Sb2B3N5 (R3m) (at a pressure of 5 GPa) was studied in DFT-PBEsol, where its cell length a equals 2.816 Å, its unit cell dimension c equals 40.16 Å, its calculated density equals 6.248 g/cm3, its avg. NN distance rNN equals 1.717 Å, its shortest Sb–X distance (X in the first shell) equals 2.100 Å and its longest Sb bond length in the first coordination shell equals 2.295 Å.

Within DFT (LDA), NbMoSSe3 (P3m1) is found to have an average DOS within approximately ±0.2 eV of the Fermi level of 0.471 states/eV per atom.